Calculated properties

At the DFT (r2SCAN) level, the (10-10) surface of ZnRhF6 in R-3 (5.8 Å film) shows an avg. NN distance r<sub>NN</sub> of 1.901 Å, a geometric slab thickness excluding atomic radii of 6.564 Å and a smallest interatomic separation of 1.822 Å.

At the DFT (PBEsol) level, Au<sub>Ni</sub> in tetragonal NiPt<sub>2</sub>Hf in P4/mmm (x_Au = 12.5%) shows an electronic DOS in a window of about ±0.4 eV centered on the Fermi energy of 0.424 states/eV per atom.

At the hybrid DFT (HSE06) level, orthorhombic YGe in Pnma shows an electronic DOS in a window of about ±0.4 eV centered on the Fermi energy of 0.369 states/eV per atom.

According to DFT (PBEsol), Nb6Mo5Ge in Immm has a Debye temperature (elastic) of 381.3 K.

According to rMS-RPBEl, monoclinic Ag<sub>11</sub>Sr<sub>3</sub> in C2/m has an electronic DOS in a window of about ±0.4 eV centered on the Fermi energy of 0.334 states/eV per atom.

According to hybrid DFT (HSE06), Pb substituting for Ag (3-fold site) in Ag4TeO4S in P213 (1 in 16) has a theoretical widest band gap in the vicinity of the Fermi level of 1.557 eV and a theoretical energy gap between occupied and unoccupied states of 0.000 eV.

According to DFT (PBEsol), the (101) tetragonal U<sub>3</sub>Si surface (9.7 Å thick layer) has a surface energy σ of 2.00 J m⁻².

According to MS0, the (101) tetragonal SrHF surface in P4/nmm (13.3 Å thick layer) has an ionization potential of 5.04 eV.